| crystal | space group | system | method | remark | total magnetic moment in charge state -3 [μB] |
|---|---|---|---|---|---|
| monoclinic HfO2 | P21/c, #14 | nitrogen at an interstitial site | hybrid DFT (HSE06) | N_i(-3) can rearrange into a lower defect; the host may rearrange around N_i(-3); N_i can rearrange into a lower defect | 0 |